PBEsol gives a Ta_i (q = 0) center in Ba3Sc2TaO9 (#164) (cell size N_atoms = 30) a near-Fermi-level density of states (DOS, window half-width ≈ 0.4 eV) of 0.135 states/eV per atom. LDA predicts that HfZrTiNi4P4 (#6) (remark: doubtful: the average over energy may be far from the value at the Fermi level itself, and can even change the other way) has a near-Fermi-level density of states (DOS, window half-width ≈ 0.4 eV) of 0.400 states/eV per atom. HISS predicts that As substituting for Ge in CuTiGe (Pnma) (12.5% As) has a near-Fermi-level density of states (DOS, window half-width ≈ 0.4 eV) of 0.403 states/eV per atom. HISS predicts that Y8Ge3PS4 (#166) has a near-Fermi-level density of states (DOS, window half-width ≈ 0.4 eV) of 0.144 states/eV per atom.